Simulation summary

* HfPtS4 (P2/m), +1.5% biaxial strain in the (100) plane: PBE+D3(BJ) a 5.547 Å, lattice constant b 3.650 Å, length of lattice vector c 5.971 Å, crystal density 6.898 g/cm3, mean nearest-neighbour (NN) spacing 2.452 Å, smallest first-neighbour distance of platinum 2.427 Å